| compound | space group | method | remark | excess enthalpy over a mechanical mixture of P-1 AgAu3Hg4S4 and P-1 AgAu3Hg4Se4 [meV atom⁻¹] |
|---|---|---|---|---|
| AgAu3Hg4Se3S | P1 | r²SCANh | doubtful: it includes the strain energy of another functional's geometry | 3.077 |